Computed values

compound, space group, case, functional, result
Ca2NbN3, "Cmc21, No. 36", -, HSE06, formation energy -1.25 eV/atom
HfTa3Si2, "Fmm2, No. 42", "point defect C_{i}[0], 36-atom cell", r²SCAN, density of states within about 0.4 eV of the Fermi level 0.480 states/eV per atom